formula & space group & method & shear modulus G [GPa] & E-modulus [GPa] & experimental value \\
\hline
SiO2 & P3121 & r2SCAN+rVV10 & 45 & 100 & shear modulus = 29.47 GPa (quartz, single crystal, AT-cut plate, thickness-shear mode), Young's modulus = 76 GPa (quartz, single crystal, whisker, along whisker axis) \\
Ca$_{10}$Cs$_{5}$Br$_{2}$Cl$_{2}$F$_{21}$ & C2, monoclinic & r2SCAN meta-GGA & 25 & 64 & - \\
tungsten manganese boride W$_{2}$MnB$_{2}$ & Cmmm, orthorhombic & r2SCAN meta-GGA & 199 & 480 & - \\
intermetallic LuCr$_{2}$Ga$_{4}$ & I4/mmm, tetragonal & r2SCAN meta-GGA & 56 & 139 & - \\
cesium potassium scandium fluoride Cs$_{2}$KScF$_{6}$ & Fm-3m, cubic & r2SCAN meta-GGA & 19 & 49 & - \\
strontium manganese oxide SrMnO$_{3}$ & P6$_{3}$/mmc, hexagonal & r2SCAN+U & 97 & 242 & - \\
FeTlO2 & R-3c & r2SCAN+U & 28 & 74 & - \\
BaIrP$_{2}$O$_{8}$ & C2/m, monoclinic & r2SCAN+rVV10 & 39 & 101 & - \\
LiTiO2 & Cm & r2SCAN meta-GGA & 86 & 213 & - \\
iron titanium oxide Fe$_{9}$Ti$_{3}$O$_{16}$ & P1, triclinic & r2SCAN+U & 60 & 161 & - \\
intermetallic VFe$_{4}$Co & P4/mmm, tetragonal & r2SCAN meta-GGA & 95 & 240 & - \\
lithium tungsten oxide LiWO$_{2}$ & C2/c, monoclinic & r2SCAN+U & 40 & 106 & - \\